DFT results

According to r2SCAN on HSE06 geometries, the Li-vacancy pair (LiZn–VO) in monoclinic IGZO (P2/m) (Ga and Zn ordered in rows, charge 0, spin 1/2, on the O site with 3 In and 1 Zn at a mean 2.12 Å, about Cs symmetry, nucleus: In with 5 O at 2.13 to 2.19 Å, with the most spin) (remark: this charge is never the stable one) has a quadrupolar coupling constant CQ of ¹¹⁵In of 161 MHz and a Voronoi spin population of the atom of 0.162 electrons.

According to CCSD(T)//ωB97X-D3(BJ), gaseous V(NH2)4 (name: tetraamidovanadium) (remark: not checked against measurements; a large triples correction) has a vertical ionization potential of 7.31 eV, an adiabatic ionisation potential (AIP) of 6.64 eV and an anion vertical electron detachment energy (VEDE) of 1.09 eV.

According to r2SCAN+rVV10, Te on the As site (TeAs) in zincblende indium(III) arsenide (F-43m) has a net atomic charge of Te from Bader analysis, defect charge state +1 of -0.65 e.

According to ωB97M-V//ωB97X-D3(BJ), gaseous SnMe2(OMe)2 (name: dimethoxodimethyltin) has an RMS orbital radius of the additional electron in the relaxed negative ion of 2.0 Å.